Within HLE17, AlB<sub>5</sub>N<sub>5</sub>As [P-6m2] is found to have a reflectance at 589 nm of 15.94 %, a real refractive index (589 nm) of 2.181, an Im(ñ) at 589 nm of 0.509, a real refractive index (193 nm) of 1.625 and an Im(ñ) at 193 nm of 0.504.